DFT results

Sc₃Si₃V₂ [P6₃/mcm] by r²SCAN => elastic constant C11 249 GPa, elastic constant C12 75.4 GPa, elastic constant C13 14.5 GPa, elastic constant C33 214 GPa, elastic constant C44 79.7 GPa
C₁₄H₂₆NiO₆ [P1̄] by r²SCAN+rVV10 => elastic constant C44 6.4 GPa, elastic constant C55 10.1 GPa, elastic constant C66 11.5 GPa, elastic constant C14 3.2 GPa, elastic constant C15 0.1 GPa, elastic constant C16 2.7 GPa
AgMg₇ [Fm3̄m] by r²SCAN => elastic constant C11 44.5 GPa, elastic constant C12 43.1 GPa, elastic constant C44 29.3 GPa
Sc3PdPtIn3 [P-6] by r²SCAN => elastic constant C11 161 GPa, elastic constant C12 74.9 GPa, elastic constant C13 68.8 GPa, elastic constant C33 123 GPa, elastic constant C44 52.5 GPa
Pt2Cu2ZnGa2 [C2/m] by r²SCAN => elastic constant C46 -0.8 GPa
SrZnF6 [P-1] by r²SCAN => elastic constant C24 -0.8 GPa, elastic constant C25 7.7 GPa, elastic constant C26 -1.1 GPa, elastic constant C34 -8.7 GPa, elastic constant C35 10.1 GPa, elastic constant C36 -4.3 GPa
GaMn₂Ru₃ [Cmmm] by r²SCAN => elastic constant C11 393 GPa, elastic constant C12 81.4 GPa, elastic constant C13 168 GPa, elastic constant C22 392 GPa, elastic constant C23 166 GPa, elastic constant C33 306 GPa
HfInIr₂ [I4/mmm] by r²SCAN => elastic constant C11 322 GPa, elastic constant C12 158 GPa, elastic constant C13 169 GPa, elastic constant C33 348 GPa, elastic constant C44 117 GPa, elastic constant C66 144 GPa
Ag₄S₅Te [I4/m] by r²SCAN => elastic constant C16 2.0 GPa
CrF₈Sc₂ [C2/m] by r²SCAN+U (remark: elastically unstable) => elastic constant C46 -9.4 GPa
C₅H₁₆N₂O₁₁S₂U [P1̄] by r²SCAN+rVV10 => elastic constant C11 54.0 GPa, elastic constant C12 18.2 GPa, elastic constant C13 32.8 GPa, elastic constant C22 38.0 GPa, elastic constant C23 24.5 GPa, elastic constant C33 73.4 GPa
In₂Li₂S₆Si [Cc] by r²SCAN => elastic constant C11 60.8 GPa, elastic constant C12 22.2 GPa, elastic constant C13 16.9 GPa, elastic constant C22 42.9 GPa, elastic constant C23 15.1 GPa, elastic constant C33 65.5 GPa